DFT-PBEsol gives NaSr₂O₆Br (Fm-3m) (remark: doubtful) an energy of formation of -1.5 eV per atom.
vdW-DF-cx predicts that W4Ag3 (Fmm2) (remark: doubtful: it includes the strain energy of another functional's geometry) has an energy of formation of 0.4 eV per atom.
PET-OMat-S (machine-learned potential) gives Mg3SnSe2Te2 (Pmmm) an energy of formation of -0.8 eV per atom.
DFT-PBEsol predicts that HfSiGe₂ (P-4m2) has an energy of formation of 0.4 eV per atom.
PBEsol+D3(BJ) predicts that In3PAs2 (Imm2) has an energy of formation of -0.2 eV per atom.
MACE-MPA-0+D3(BJ) (machine-learned potential) gives In6P3As2Sb (P1) an energy of formation of -0.1 eV per atom.
SevenNet-0+D3(BJ) (machine-learned potential) predicts that ordered Cs₀.₅Li₀.₅TaO₃ (Pmm2) (remark: doubtful: it relaxed to a cell whose proportions differ from the given one's by over 8%) has an energy of formation of -2.6 eV per atom.
MACE-MPA-0 (machine-learned potential) predicts that AuZr₂ (I4/mmm) has an energy of formation of -0.4 eV per atom.
DFT (LDA) predicts that ordered Cd₀.₄Hg₀.₄Zn₀.₂Te (Imm2) has an energy of formation of -0.2 eV per atom.
SCAN predicts that Pb₂SbVO₆ (Amm2) (remark: doubtful: it includes the strain energy of another functional's geometry) has an energy of formation of -1.7 eV per atom.
DFT-PBE predicts that HfVC (Pnma) has an energy of formation of -0.4 eV per atom.
DFT-PBE gives GaPb₃ (Fm-3m) an energy of formation of 0.1 eV per atom.
MACE-MPA-0 (machine-learned potential) predicts that LiBaP (P-6m2) has an energy of formation of -0.9 eV per atom.
MACE-MPA-0+D3(BJ) (machine-learned potential) predicts that Ga2Al2GeO8 (C2/m) has an energy of formation of -2.5 eV per atom.
PET-OMat-S (machine-learned potential) predicts that Zr₂WPtSi₄ (Pm) has an energy of formation of -0.5 eV per atom.
rVV10 predicts that SbB₃N₄ (Amm2) has an energy of formation of -0.1 eV per atom.
revPBE predicts that Ag6GaAlF12 (R-3m) (remark: doubtful: it includes the strain energy of another functional's geometry) has an energy of formation of -1.7 eV per atom.
DFT (LDA) gives HfW₂MoN₂ (P4mm) an energy of formation of -0.9 eV per atom.
DFT (LDA) predicts that ordered GaTe₀.₂₅Se₀.₅S₀.₂₅ (P3m1) (P3m1 atomic arrangement with 12% mixed pairs) (remark: doubtful: it includes the strain energy of another functional's geometry) has an energy of formation of -0.5 eV per atom.
DFT (LDA) gives ZnHgI4 (P-4m2) (remark: doubtful: it includes the strain energy of another functional's geometry) an energy of formation of -0.7 eV per atom.
DFT-PBE gives VNbC (P2/m) (remark: doubtful: it includes the strain energy of another functional's geometry) an energy of formation of -0.5 eV per atom.
DFT (r2SCAN) gives Al5InN6 (P31m) an energy of formation of -1.4 eV per atom.
DFT-PBE gives Y2ScAlN4 (P2/m) (remark: doubtful: it includes the strain energy of another functional's geometry) an energy of formation of -1.4 eV per atom.
PBE+D3(BJ) predicts that ordered W₀.₅Mo₀.₅Te₂ (P2₁/m) has an energy of formation of -0.2 eV per atom.